First-principles data

DFT-HSE06 predicts that the N$_{\mathrm{O}}$ defect in hafnium zirconium oxide HfZrO$_4$ (#7) (on the O site with 2 Hf + 1 Zr neighbours at a mean 2.11 Å, net spin 0 μB at charge +1 and 1 μB at charge 0) (remark: a lower electronic state was found; one charge is never the lowest (negative U); one vibration describes it poorly; the host also self-traps holes; such barriers missed their lab check, and real ones can be far lower) has a classical activation energy for hole capture at charge 0, from the CC diagram of 0.05 eV.

DFT-HSE06 predicts that the H$_{\mathrm{i}}$ defect in h-BN (net spin 0 μB at charge +1 and 1 μB at charge 0) (remark: one charge is never the lowest (negative U); the carrier changes its orbital on the way; from an extrapolated curve; such barriers missed their lab check, and real ones can be far lower) has a classical electron capture barrier at charge +1 from the configuration coordinate diagram of 0.04 eV.